Cs2AgSrF6 (space group I4/mmm) / r2SCAN / n-type DOS effective mass: 28 m₀ / effective DOS Nc (T = 300 K): 3.7e+21 cm⁻³ / splitting between the lowest CB and the next like-spin CB: 4.17 eV / effective mass of holes: 14 m₀ / DOS effective mass m*_DOS (holes): 15 m₀ / valence-band effective DOS at 300 K: 1.5e+21 cm⁻³
Na3NpS4 (space group P2/c) / r2SCAN / n-type DOS effective mass: 6.2 m₀ / effective DOS Nc (T = 300 K): 3.8e+20 cm⁻³ / splitting between the lowest CB and the next like-spin CB: 0.04 eV / effective mass of holes: 4.9 m₀ / DOS effective mass m*_DOS (holes): 6.2 m₀ / valence-band effective DOS at 300 K: 3.9e+20 cm⁻³
K2In2Te3 (space group C2/m) / r2SCAN+rVV10 / n-type DOS effective mass: 0.25 m₀ / effective DOS Nc (T = 300 K): 3.2e+18 cm⁻³ / energy separation to the next conduction band: 1.05 eV / effective mass of holes: 0.80 m₀ / DOS effective mass m*_DOS (holes): 1.3 m₀ / valence-band effective DOS at 300 K: 3.9e+19 cm⁻³
Ag3NbCl8 (space group C222) / r2SCAN+rVV10 / n-type DOS effective mass: 5.5 m₀ / effective DOS Nc (T = 300 K): 3.2e+20 cm⁻³ / energy separation to the next conduction band: 0.00 eV / effective mass of holes: 1.2 m₀ / DOS effective mass m*_DOS (holes): 3.8 m₀ / valence-band effective DOS at 300 K: 1.9e+20 cm⁻³
natrochalcite-type NaNi2H3S2O10 / r2SCAN+U / n-type DOS effective mass: 7.1 m₀ / effective DOS Nc (T = 300 K): 4.7e+20 cm⁻³ / splitting between the lowest CB and the next like-spin CB: 0.04 eV / separation between the spin-up and spin-down conduction band minima: 1.56 eV / effective mass of holes: 3.2 m₀ / DOS effective mass m*_DOS (holes): 3.0 m₀
NaNdMo2O8 (space group I-4) / r2SCAN / n-type DOS effective mass: 3.8 m₀ / effective DOS Nc (T = 300 K): 1.8e+20 cm⁻³ / energy separation to the next conduction band: 0.28 eV / effective mass of holes: 3.5 m₀ / DOS effective mass m*_DOS (holes): 6.6 m₀ / valence-band effective DOS at 300 K: 4.2e+20 cm⁻³
BaBeNpS4 (space group P21/m) / r2SCAN / n-type DOS effective mass: 12 m₀ / effective DOS Nc (T = 300 K): 1.1e+21 cm⁻³ / splitting between the lowest CB and the next like-spin CB: 0.00 eV / separation between the spin-up and spin-down conduction band minima: 0.89 eV / effective mass of holes: 0.73 m₀ / DOS effective mass m*_DOS (holes): 0.70 m₀
Mg4As2O (space group I4/mmm) / r2SCAN / n-type DOS effective mass: 0.51 m₀ / effective DOS Nc (T = 300 K): 9.1e+18 cm⁻³ / energy separation to the next conduction band: 1.59 eV / effective mass of holes: 0.51 m₀ / DOS effective mass m*_DOS (holes): 3.0 m₀ / valence-band effective DOS at 300 K: 1.3e+20 cm⁻³
K2Fe2O(C2O4)2Cl2·4H2O (space group Fdd2) / r2SCAN+U+rVV10 / n-type DOS effective mass: 31 m₀ / effective DOS Nc (T = 300 K): 4.2e+21 cm⁻³ / splitting between the lowest CB and the next like-spin CB: 0.00 eV / effective mass of holes: 7.9 m₀ / DOS effective mass m*_DOS (holes): 6.3 m₀ / valence-band effective DOS at 300 K: 4e+20 cm⁻³
Rb4CuHg3F12 (space group I4/mmm) / r2SCAN / n-type DOS effective mass: 0.61 m₀ / effective DOS Nc (T = 300 K): 1.2e+19 cm⁻³ / splitting between the lowest CB and the next like-spin CB: 0.37 eV / effective mass of holes: 6.0 m₀ / DOS effective mass m*_DOS (holes): 7.6 m₀ / valence-band effective DOS at 300 K: 5.2e+20 cm⁻³
half-Heusler VRuSb / r2SCAN / n-type DOS effective mass: 1.2 m₀ / effective DOS Nc (T = 300 K): 3.2e+19 cm⁻³ / energy separation to the next conduction band: 0.89 eV / effective mass of holes: 0.87 m₀ / DOS effective mass m*_DOS (holes): 3.4 m₀ / valence-band effective DOS at 300 K: 1.6e+20 cm⁻³
K3FeAs2O6 (space group P-3m1) / r2SCAN+U / n-type DOS effective mass: 7.1 m₀ / effective DOS Nc (T = 300 K): 4.7e+20 cm⁻³ / splitting between the lowest CB and the next like-spin CB: 0.01 eV / effective mass of holes: 1.4 m₀ / DOS effective mass m*_DOS (holes): 1.4 m₀ / valence-band effective DOS at 300 K: 4.1e+19 cm⁻³
K3BrCl2 (space group P-3m1) / r2SCAN+rVV10 / n-type DOS effective mass: 0.42 m₀ / effective DOS Nc (T = 300 K): 6.9e+18 cm⁻³ / energy separation to the next conduction band: 1.35 eV / effective mass of holes: 4.4 m₀ / DOS effective mass m*_DOS (holes): 7.3 m₀ / valence-band effective DOS at 300 K: 4.9e+20 cm⁻³
CaGaTaO5 (space group C2/c) / r2SCAN / n-type DOS effective mass: 0.89 m₀ / effective DOS Nc (T = 300 K): 2.1e+19 cm⁻³ / energy separation to the next conduction band: 0.29 eV / effective mass of holes: 3.0 m₀ / DOS effective mass m*_DOS (holes): 5.0 m₀ / valence-band effective DOS at 300 K: 2.8e+20 cm⁻³
K2MgBr2Cl2 (space group I4/mmm) / r2SCAN+rVV10 / n-type DOS effective mass: 0.38 m₀ / effective DOS Nc (T = 300 K): 5.8e+18 cm⁻³ / energy separation to the next conduction band: 0.83 eV / effective mass of holes: 2.3 m₀ / DOS effective mass m*_DOS (holes): 4.9 m₀ / valence-band effective DOS at 300 K: 2.7e+20 cm⁻³
Ba2ScAlSe5 (space group Cmc21) / r2SCAN+rVV10 / n-type DOS effective mass: 0.68 m₀ / effective DOS Nc (T = 300 K): 1.4e+19 cm⁻³ / energy separation to the next conduction band: 0.33 eV / effective mass of holes: 1.3 m₀ / DOS effective mass m*_DOS (holes): 1.7 m₀ / valence-band effective DOS at 300 K: 5.4e+19 cm⁻³